otherwise chlorine-terminated Si(001) 2x1 surface, reaction H2S(g) → SH* + H* (dissociative adsorption) at the two atoms of one dimer (bare Si and bare Si), surface supercell of 2.36 nm²; RPBE//r²SCAN+rVV10 (remark: r2SCAN+rVV10 missed its lab check on barriers); activation barrier (from the adsorbed state) 0.21 eV; transition-state energy (relative to the separated reactants) -0.40 eV; reverse barrier 1.68 eV
α-cristobalite SiO2(101) with 4.9 single silanols per nm², reaction O-AlCl2* + H2O → O-AlCl(OH)* + HCl (co-reactant's ligand exchange; following O-H* + AlCl3 → O-AlCl2* + HCl; the grafted Al is bonded to one O and one OH of the surface), 1.63 nm² cell; rev-vdW-DF2//r²SCAN+rVV10 (remark: r2SCAN+rVV10 missed its lab check on barriers; a higher saddle may lie on the way); activation barrier (from the adsorbed state) 1.11 eV; transition-state energy (relative to the separated reactants) 0.16 eV; reverse barrier (from the adsorbed products) 0.44 eV; overall barrier (largest rise from any state to a later one, desorption included) 1.14 eV
(0001) face of beta-Si$_3$N$_4$ carrying 6.0 NH$_2$ and 6.0 NH groups per square nanometer, etch step (*N)2(*NH)GeF + HCl(g) → (*N)2GeClF···*NH2 (HCl adding across the Ge-N back bond (to *NH); Ge in place of the reacting Si atom), in-plane cell area of 1.50 nm²; r²SCAN+rVV10 (remark: this method missed its lab check on barriers; a higher saddle may lie on the way; a proton is already shared or passed in the adsorbed state); activation barrier (from the adsorbed state) 1.22 eV
Ru(0001) with its terrace covered by 4.0 Cl per nm², etch step *RuO2 + *Cl → RuO2Cl(g) (the Ru is an adatom, and takes Cl from the terrace), cell area 1.01 nm²; r²SCAN+rVV10 (remark: not checked against measurements; a higher saddle may lie on the way); activation barrier 0.66 eV; reverse barrier (from the adsorbed products) 0.05 eV
a-Al$_2$O$_3$ slab with 7.2 OH per nm² following Mo(C$_6$H$_6$)$_2$ → Mo(C$_6$H$_6$)(ads) + C$_6$H$_6$(g), reaction Mo(C6H6)* + H2 → MoH(C6H6·H)*, supercell area of 1.11 nm²; rev-vdW-DF2//r²SCAN+rVV10 (remark: not checked against measurements; a lower path may exist; one patch of a glass that a learned potential made; the precursor's own reaction is doubtful; the slab has a lower form); activation barrier (from the adsorbed state) 1.08 eV; transition-state energy (relative to the separated reactants) 0.78 eV
otherwise clean AlAs(110), reaction AsH3(g) + CH3* → AsH2* + CH4(g) (exchange with a surface group; the molecule's H atom bonds to the surface group's C atom, and the rest of the molecule stays on the surface) at a surface Al atom, a neighbouring As bears H, 1.36 nm² cell; r²SCAN+rVV10 (remark: not checked against measurements; the barrier may be largely the molecule's release from another site); activation barrier (from the adsorbed state) 1.68 eV; transition-state energy (relative to the separated reactants) 0.76 eV; reverse barrier (from the adsorbed products) 1.47 eV
Si$_{0.5}$Ge$_{0.5}$ (001) 2x1, clean, fully strained to Si, in-plane strain −2.0%, reaction BH3(g) → BH2* + H* (dissociative adsorption; BH2 goes to the Si atom and H to the Ge atom) at the two atoms of one dimer (bare Si and bare Ge), surface supercell of 2.36 nm²; RPBE//r²SCAN+rVV10 (remark: r2SCAN+rVV10 missed its lab check on barriers; one random arrangement of the alloy); activation barrier (from the adsorbed state) 0.12 eV; transition-state energy (relative to the separated reactants) -1.11 eV; reverse barrier 0.09 eV
chlorinated ($\bar{1}$11) face of monoclinic-phase HfO$_2$ with 2.3 singly coordinated and 6.9 bridging Cl ligands per nm², reaction Cl* + BuSH → SBu* + HCl (BuSH = butanethiol), supercell area of 1.31 nm²; optB88-vdW//r²SCAN+rVV10 (remark: r2SCAN+rVV10 missed its lab check on barriers; includes the strain of a crowded layer); activation barrier (from the adsorbed state) 1.74 eV; transition-state energy (relative to the separated reactants) 1.10 eV
amorphous Ta$_2$O$_5$ with 4.7 OH per 100 Å² of surface, reaction BuSH → SBu* + H* (by S-H scission; BuSH = butanethiol), supercell area of 1.27 nm²; optB88-vdW//r²SCAN+rVV10 (remark: r2SCAN+rVV10 missed its lab check on barriers; one patch of a glass that a learned potential made; the slab has a lower form); activation barrier (from the adsorbed state) 0.82 eV; transition-state energy (relative to the separated reactants) -0.59 eV
model native oxide of W: a-WO$_3$, 4.1 OH nm⁻², reaction butanal → C4H7O* + H* (by C-H scission), supercell area of 1.46 nm²; rev-vdW-DF2//r²SCAN+rVV10 (remark: r2SCAN+rVV10 missed its lab check on barriers; a higher saddle may lie on the way; an unconfirmed saddle; its electronic state is in doubt; one patch of a glass that a learned potential made); activation barrier (from the adsorbed state) 2.29 eV; transition-state energy (relative to the separated reactants) 1.30 eV
bare TiN(100), reaction Hf(NEtMe)4 → C12H31HfN4* + H* (by C-H scission, on the surface's metal atoms; Hf(NEtMe)4 = tetrakis(ethylmethylamido)hafnium), 1.16 nm² cell; r²SCAN+rVV10 (remark: this method missed its lab check on barriers; crowded by its periodic images); activation barrier (from the adsorbed state) 1.18 eV; transition-state energy (relative to the separated reactants) -1.71 eV
H-covered 4H-SiC(0001), reaction SiH2Cl2(g) + H* → SiH2Cl* + HCl(g) (exchange with a surface group; the two bonds swap partners) at a surface Si atom, 0.98 nm² cell; r²SCAN+rVV10 (remark: not checked against measurements); activation barrier (from the adsorbed state) 3.01 eV; transition-state energy (relative to the separated reactants) 2.81 eV; reverse barrier (from the adsorbed products) 1.88 eV; overall barrier (largest rise from any state to a later one, desorption included) 3.01 eV